First-principles data

We ran LDA on Sn2PbGe5Te2Se6 [No. 8] (remark: doubtful: it includes the strain energy of another functional's geometry) and found that its energy of mixing ΔE_mix (reference states: SnGe3TeSe3 and SnPb3TeSe3, both in space group Pm) is 26.74 meV/atom.
We ran r²SCAN+rVV10 on Sn2Pb5GeTe2Se6 [Cm] (remark: doubtful: it includes the strain energy of another functional's geometry) and found that its energy of mixing ΔE_mix (reference states: SnGe3TeSe3 and SnPb3TeSe3, both in space group Pm) is 13.78 meV/atom.